First-principles data

Compound; Symmetry; Case; Theory; Remark; Result
orthorhombic Sr2IrAuIn4; Amm2; neutral missing Au atom (v_Au), 32-atom supercell, elemental reference states; AM05; doubtful: it includes the strain energy of another functional's geometry; formation energy 1.59 eV
trigonal Hf4Sb2AsP(11-20) surface; P-3m1; t_film = 5.7 Å; HISS; doubtful: it includes the strain energy of another functional's geometry; surface energy 1.55 J/m2